Formula	Symmetry	System	Theory	Remark	Result
SiH2(AsH3)(g) dissociating to SiH2(g) and AsH3(g)	-	-	r2SCAN-D4//ωB97X-D3(BJ)	not checked against measurements	bond dissociation energy at 0 K 0.97 eV
gaseous GeH(NMe2)⁺	-	doublet, cation of: (dimethylamido)hydridogermanium	ωB97X-D3(BJ)	-	centre-to-ligand Ge–H distance 1.553 angstrom; interatomic distance d(Ge-N) 1.739 angstrom; H–Ge–N valence angle 116 °
adsorbed layer of H atoms on Ru(0001)	-	periodic surface cell of 1.02 square nanometres	rev-vdW-DF2	-	average formation energy per adsorbate at a coverage of 15.7 nm⁻², relative to gas-phase H2 -0.56 eV; average formation energy per adsorbate at a coverage of 17.7 nm⁻², relative to gas-phase H2 -0.47 eV; average formation energy per adsorbate at a coverage of 21.6 nm⁻², relative to gas-phase H2 -0.35 eV; average formation energy per adsorbate at a coverage of 23.6 nm⁻², relative to gas-phase H2 -0.31 eV
reaction CoCp2* → Co(cyclo[CCHCHCHCH])(Cp)* + H* on Co(0001)	-	-	r2SCAN+rVV10//rev-vdW-DF2	the same calculation in rev-vdW-DF2 missed its lab check; it probably has a faster way to split	intrinsic activation energy of the surface step, from the adsorbed reactant 0.34 eV; E_TS − E(gas-phase reactant) -0.99 eV
amorphous multicomponent oxide with In, Ga and Zn cations in a mole ratio of 3:2:1	-	O atom (of a hydroxyl; neighbours Ga at 1.91 Å (which has 5 O), In at 2.24 Å (6 O); H at 0.967 Å; 0.97 Å from the defect) at an O vacancy holding two H (charge +2; as one H on metal and a hydroxyl; the missing O was bonded to 2 In and 1 Zn; nearest metals In at 1.9 Å, Zn at 2.3 Å, In at 2.6 Å, Ga at 2.9 Å and Ga at 3.3 Å)	HSE06 on r2SCAN geometries	such values missed their lab check; a learned potential made the glass	¹⁷O quadrupole coupling C_Q (eQV_zz/h) -7.60 MHz; η_Q 0.80
orthorhombic Hf0.5Zr0.5O2 between W(001) electrodes	-	O atom (bonded to 2 Hf at 2.03 to 2.29 Å and 1 Zr at 2.07 Å; 4.4 Å into the orthorhombic Hf0.5Zr0.5O2 from the electrode's outer plane that the polarization points away from) in a stack	LAK ΔSCF on r2SCAN geometries	atoms' shifts narrowly missed their lab check; one small model of the interface; the shift's zero is unsure by a few tenths of an eV	shift in oxygen 1s binding energy from the average for orthorhombic-phase Hf0.5Zr0.5O2 lying 3 to 5.5 Å from the metal electrode -0.29 eV
monoclinic InGaZnO4 (IGZO)	P2/m, no. 10	complex of Zn on the Ga site and Zn on the Ga site (Zn(Ga)–Zn(Ga)), Ga and Zn ordered in rows, charge 0, spin 1, about C2h symmetry, nucleus: Zn with 4 O at 1.93 to 2.01 Å, part of the defect, 2.01 Å from the atom with the most spin, mean of 2 alike	PBEsol on HSE06 geometries	a mean over unlike nuclei or directions; not a gapped ground state in this method	spin density integrated over the atom's Voronoi cell 0.050 electrons
α-quartz SiO2	P3221	interstitial Si, charge +2, C1 symmetry, local vibrational mode: the 2nd highest of 3 found about its light atoms, mostly of atoms other than the defect's Si, in a phonon gap	r2SCAN meta-GGA	further local modes may be missing	fraction of the mode's kinetic energy on one O atom 1.61 Å from the defect Si atom 0.30; fraction of the mode's kinetic energy on a nearby O atom 0.23; fraction of the mode's kinetic energy on one O atom 2.00 Å from the defect Si atom 0.12; fraction of the mode's kinetic energy on a nearby Si atom 0.07; kinetic energy distribution (KED) fraction for the Si atom in the defect 0.06
BH3(ads) → BH2(ads) + H(ads) on Mo(110) at a Br precoverage of 6.2 nm⁻²	-	periodic surface cell of 1.12 square nanometres	r2SCAN+rVV10//rev-vdW-DF2	the same calculation in rev-vdW-DF2 missed its lab check on clean surfaces' barriers; any barrier to entering the layer is left out	E_TS − E(gas-phase reactant) -2.39 eV
two-atom system of uncharged C and La in free space	-	lowest electronic state found, relative to the separated-atom limit	scalar-relativistic MP2	not checked against measurements	V(r = 0.5 Å) 690.5 eV; V(r = 0.6 Å) 393.5 eV; V(r = 0.7 Å) 238.0 eV; V(r = 0.8 Å) 149.5 eV; V(r = 0.9 Å) 93.66 eV; V(r = 1 Å) 57.11 eV
self-trapped holes (peroxide, charge state +2) in amorphous In-Ga-O (In:Ga = 3:1)	-	within a few Å of an O site at E_V, initially d(O–Ga) = 1.90 Å and d(O–In) = 2.13, 2.18 Å	HISS	a learned potential made the glass; not checked against measurements, and a related check on crystals missed; one site in one model; includes a lasting rearrangement of the glass	(0/+2) level's depth below the conduction band minimum 1.49 eV; (0/+2) level relative to the valence band maximum 1.74 eV
the aqueous cleavage of the Ge-H bond of GeH(GeH3)2-H (a cluster model of germanium) by two HF	-	3 further explicit waters, etchant at 1 mol/L, its parts already together, direct path with no adduct	ωB97M-V/SMD//B3LYP-D4	this method missed its lab check	electronic energy of the reactant complex relative to the isolated reactants -27.6 kJ/mol; electronic energy of the transition state relative to the separated reactants (Ge-F forms, Ge-H breaks and 4 H transfers) 88.2 kJ/mol; electronic energy of the product complex relative to the isolated reactants -16.3 kJ/mol
MgO	Fm-3m	vacancy of O next to a vacancy of O, charge +1, spin 1/2, about D2h symmetry, nucleus: Mg with 5 O at 2.05 to 2.10 Å, 3.09 Å from the atom with the most spin, mean of 4 alike	r2SCAN on HSE06 geometries	the isotropic part lacks core polarization	isotropic HFCC of magnesium-25 -8.07 MHz; magnesium-25 anisotropic HFCC b defined by A∥ = a_iso + 2b -1.04 MHz
AlN (aluminum nitride)	-	complex of a N self-interstitial and a H interstitial defect (N(i)–H(i)), charge -2, atom: N with 1 N at 1.55 Å and 3 Al at 1.79 to 1.89 Å, part of the defect	PBEsol ΔSCF on r2SCAN geometries	such values missed their lab check	N 1s core-level shift relative to the perfect crystal -1.36 eV
decomposition of surface-bound SiClF to SiF* and Cl* on Ru/Si-terminated CsCl-type RuSi (110)	-	-	rev-vdW-DF2	not checked against measurements	energy change of the surface reaction, each species adsorbed on its own 0.48 eV
a Si dangling bond (backed by three C) near the interface of SiO2 on 4H-SiC(1-100)	-	0.3 Å into the 4H-SiC from interface 2, total charge 0, reaction: Si• + H2 → Si-H + H	HSE06 + transition-state theory with a kT/h prefactor	one path at one site in one model; this method missed its lab check	log10 k_f (k_f in s⁻¹, ZPE-corrected) at 125 °C 4.6; log10 k_f (k_f in s⁻¹, ZPE-corrected) at 400 °C 8.2
bare Mo(110) versus amorphous SiO2 with 4.1 F per nm²	-	initial uptake of MoCl5 after the inhibitor aniline (100 Pa; a full layer wherever it stays), precursor at 10 Pa	transition-state theory on optB88-vdW//r2SCAN+rVV10 (no better than guessing on published processes)	r2SCAN+rVV10 missed its lab check on sticking probabilities; first steps on ideal surfaces, not a film's selectivity; one patch of a glass that a learned potential made; the limits are for a further step that takes 1 s or no time; the slab has a lower form; this approach missed its lab check on selectivity	lower limit of log10 of the uptake rate on Mo(110) over that on fluorinated SiO2 (250 °C) 9.8; lower limit of log10 of the uptake rate on Mo(110) over that on fluorinated SiO2 (400 °C) 7.4; lower limit of log10 of the uptake rate on Mo(110) over that on fluorinated SiO2 (550 °C) 6.1; upper limit of log10 of the uptake rate on Mo(110) over that on fluorinated SiO2 (250 °C) 13.0; upper limit of log10 of the uptake rate on Mo(110) over that on fluorinated SiO2 (400 °C) 14.1; upper limit of log10 of the uptake rate on Mo(110) over that on fluorinated SiO2 (550 °C) 12.9
β-phase Ga2O3 (C2/m) at a doping level of 1.6×10²¹ cm⁻³ (Ce substituting for 4.17% of the Ga atoms)	-	neutral dopants periodically arranged on C_s sites with 6-fold oxygen coordination, undoped lattice constants from r2SCAN, SOC omitted	HSE06 on r2SCAN geometries	not checked against measurements; one dopant per cell can't show mixed charge states	number of free carriers per dopant atom in the host bands 0.00
TiN(111) with a mixed O/OH termination (O:OH = 2:1) filling all sites of the next N layer	-	surface Ti atom (bonded to 3 O, and to N of the adsorbate; 0.6 Å above the adsorbate-free surface's top heavy atom) beside adsorbed atomic N, surface coverage 1.08 nm⁻²	r2SCAN+rVV10	an idealized termination; a bond of the surface opens	minimum Ti–O bond length 1.82 angstrom; length of the longest titanium–oxygen bond 1.87 angstrom; interatomic distance of the Ti-N bond (substrate to adsorbate) 1.85 angstrom
bare Rh(111) slab	-	Si atom (in C6H18N3Si; bonded to 3 N, and to 2 Rh of the surface) of reacted SiH(NMe2)3 (split into C6H18N3Si (on Rh) and H (on Rh)), surface coverage 1.01 nm⁻²	PBEsol ΔSCF on r2SCAN+rVV10 geometries	its lab check passed, but had no case like this; other products may be lower	Si 2p3/2 core-level binding energy (CLBE, Fermi-level reference, aligned to one measured peak) 100.73 eV
interstitial F in amorphous In-Ga-Zn-O with an In:Ga:Zn atomic ratio of 3:1:1	-	Q = -1, fluoride ion, CN = 2, r(In–F) = 2.20/2.26 Å	r2SCAN meta-GGA	a learned potential made the glass	highest harmonic frequency from a partial Hessian of the defect atoms only 324 cm⁻¹; QTAIM charge of that F atom -0.81 e
an interstitial O2 molecule in amorphous Ga-Zn oxide (Ga:Zn = 1:2)	-	at a site beside a void where it rests at charge 0 as a triplet O2 molecule, with O bonded to no metal, and O bonded to no metal, Fermi level at the conduction band minimum, against O2 gas	HSE06 hybrid DFT	a learned potential made the glass; not checked against measurements, and a related check on crystals missed; without dispersion; one site in one model; includes a lasting rearrangement of the glass	defect formation energy E^f[X^q] for q = -1 0.65 eV
cubic STO	Pm-3m, no. 221	Cu substitutional on Ti (Cu(Ti))	HSE06 hybrid DFT	this method missed its lab check on levels	luminescence band width at room temperature for capture of an electron by the defect with charge -1 0.71 eV
gas-phase reaction WCl4(NMe2)2 → WCl3(NMe2)2 + Cl	-	-	r2SCAN-D4//PBE0-D3(BJ)	-	BDE at 298 K 275.1 kJ/mol
a-Ta2O5 (4.7 OH/nm²)	-	reaction [C4H9S]* + Ru(tmm)(CO)3 → [C4H9S]Ru(tmm)(CO)2* + CO (Ru(tmm)(CO)3 = tricarbonyl(trimethylenemethane)ruthenium) at a full inhibitor layer of butanethiol (bound by BuSH + OH* → C4H9S* + H2O; 3.1 per nm²), cell footprint 1.27 nm², gas pressure set to 10 Pa	transition-state theory on HSE06-D3(BJ)//r2SCAN+rVV10	not checked against measurements; an unconfirmed saddle; one patch of a glass that a learned potential made; the slab has a lower form; with estimated vibrations	log10 of the net rate per site in s⁻¹ at 150 °C, ignoring competing reactions -16.7; log10 of the net rate per site in s⁻¹ at 250 °C, ignoring competing reactions -13.7; log10 of the net rate per site in s⁻¹ at 350 °C, ignoring competing reactions -11.6
the gas-phase dissociation SnCl3(OtBu)⁻ → SnCl2(OtBu) + Cl⁻	-	-	ωB97M-V//ωB97X-D3(BJ)	not checked against measurements	reaction energy for dissociation at 0 K 2.17 eV
gaseous MgBr2	-	name: magnesium dibromide	binary-encounter-Bethe (BEB) theory on Hartree-Fock orbitals with an ωB97M-V threshold	not checked against measurements	σ_ion (total, electron impact, 12 eV) 0.547 Å²; σ_ion (total, electron impact, 15 eV) 2.75 Å²; σ_ion (total, electron impact, 20 eV) 5.77 Å²; σ_ion (total, electron impact, 30 eV) 8.94 Å²; σ_ion (total, electron impact, 50 eV) 10.8 Å²; σ_ion (total, electron impact, 70 eV) 10.7 Å²
SrTiO3 perovskite with 2 H_i and 1 V_Sr per 8 f.u.	-	lowest in energy of the configurations tested, no applied stress, space group Pm, referred to pseudocubic axes a ≤ b ≤ c	r2SCAN+rVV10	this method missed its lab check; the cell is polar, so this may be a frozen ferroelectric's response; omits the quantum motion that keeps real SrTiO3 non-polar	a-axis soft-mode frequency 77 cm⁻¹; soft-mode wavenumber along b 70 cm⁻¹; c-axis soft-mode frequency 284 cm⁻¹; soft-mode share of the a-axis lattice permittivity 0.11; proportion of the ionic dielectric response along b arising from the soft phonon 0.34; soft-mode fraction of the ionic dielectric constant along c 0.14
substrate-free HfO2 film 6 cation layers thick, cut parallel to the (101) plane of the tetragonal P42/nmc crystal	-	indexed with a = 3.6 Å, b = 3.6 Å, c = 5.2 Å, no adsorbates, La-doped in the second cation layer, 2 La on Hf sites and 1 O vacancy per 45 Å² cell	r2SCAN+rVV10	not checked against measurements; the doped film is only metastable	E_sol (from h-La2O3, releasing m-HfO2) -0.298 eV per La; change in vacuum-level discontinuity on dopant incorporation (surface near the dopants minus remote surface) -1.38 eV
the gas-phase dissociative electron attachment e⁻ + SnF4(NCMe) → SnF4⁻ + MeCN	-	NCMe: acetonitrile	PBE0-D3(BJ)//ωB97X-D3(BJ)	not checked against measurements	thermochemical onset at 0 K -1.73 eV
two-atom system of uncharged Cr and Cu in free space	-	lowest electronic state found, relative to the separated-atom limit	scalar-relativistic LDA	not checked against measurements	V(r = 1.2 Å) 27.00 eV; V(r = 1.3 Å) 16.12 eV; V(r = 1.4 Å) 9.365 eV; V(r = 1.5 Å) 5.083 eV; V(r = 1.6 Å) 2.329 eV; V(r = 1.8 Å) -0.614 eV
hydroxylated monoclinic ZrO2(-111), with 4.5 bridging OH per nm²	-	etch step HF(g) → F (on 1 Zr) + H (on 1 O) (HF splitting its H-F bond, starting over Zr and O), lateral cell size: 1.33 nm²	rev-vdW-DF2//r2SCAN+rVV10	not checked against measurements	adsorption energy of the pre-reaction complex (negative if exothermic) -0.87 eV; energy of the product state with respect to the non-interacting reactants -1.19 eV